C14H10ClN3S2 [P21, monoclinic]; r2SCAN+rVV10 shifted to the HSE06 gap; direct absorption onset at α = 1 μm⁻¹ 3.84 eV; theoretical absorption onset relative to the band gap 0.01 eV; direct absorption onset at α = 10 μm⁻¹ 3.85 eV; absorption coefficient at 589 nm from direct transitions 0.00 per μm; limiting efficiency of a 0.5-micrometre-thick solar cell based on the direct absorption spectrum 0.2 %
weberite-type Sm3TaO7 [C2221, orthorhombic]; r2SCAN shifted to the HSE06 gap (remark: 4f levels left out); direct absorption onset at α = 1 μm⁻¹ 5.49 eV; theoretical absorption onset relative to the band gap 0.37 eV; direct absorption onset at α = 10 μm⁻¹ 5.93 eV; absorption coefficient at 589 nm from direct transitions 0.00 per μm; limiting efficiency of a 0.5-micrometre-thick solar cell based on the direct absorption spectrum 0.0 %